First-principles data

[r²SCAN] Ca2YW2O8(AsO4) (I41/a): electron Fröhlich parameter α_e = 5.13, polaron binding energy for electrons = 284 meV, polaron-renormalized electron effective mass = 12 mₑ
[r²SCAN+rVV10 and r²SCAN] leiteite zinc metaarsenite: electron Fröhlich parameter α_e = 2.39, polaron binding energy for electrons = 138 meV, polaron-renormalized electron effective mass = 1.8 mₑ
[r²SCAN] Sr3ErRhO6 (R-3c): electron Fröhlich parameter α_e = 5.63
[r²SCAN] CsHf2(PO4)3 (R-3c): electron Fröhlich parameter α_e = 4.97, polaron binding energy for electrons = 362 meV